## TaMo3C4 (Pm-3m)
HSE06 results
density of states within about 0.4 eV of the Fermi level: 0.426 states/eV per atom

## intermetallic RhPt<sub>5</sub>, (100) thin film, ~10 Å thick, outermost Pt replaced by Ni
optB88-vdW results
density of states within about 0.2 eV of the Fermi level: 1.698 states/eV per atom
spin polarisation near the Fermi level: -24.86 %
largest spin moment on one atom: 0.877 μB

## Mn2Sn3O8 (C2/m)
PBEsol results
magnetic moment: 0.77 μB/atom

## La<sub>3</sub>PSe<sub>2</sub> (010) surface (#12), 6.4 Å thick film
r2SCAN results
density of states within about 0.2 eV of the Fermi level: 0.387 states/eV per atom